{"formula": "(11-20) KCuCl2 surface", "sg": "R-3m, No. 166", "case": "d_slab = 9.7 Å", "xc": "HISS", "remark": "doubtful: it includes the strain energy of another functional's geometry", "E_surf [J/m2]": 0.1}
{"formula": "(101) RhPt surface", "sg": "P4/nmm, No. 129", "case": "d_slab = 10.2 Å", "xc": "LDA", "remark": "doubtful", "electronic density of states near the Fermi level (within about 0.2 eV) [states/eV per atom]": 1.759}